formula, case, theory, remark, lowest-formation-energy charge state across the whole amorphous InGaZn₄O₇ band gap [e]
O vacancy with added H and F near the interface of amorphous HfO₂ on amorphous InGaZn₄O₇, "depth in a-InGaZn₄O₇ = 0.6 Å, relative to interface 1", HSE06, one site in one model; shallow levels aren't counted, 2
Al_Zn near the a-Al₂O₃/a-InGaZn₄O₇ interface, "depth in a-InGaZn₄O₇ = 2.3 Å, relative to interface 1", HISS, one site in one model; shallow levels aren't counted, 1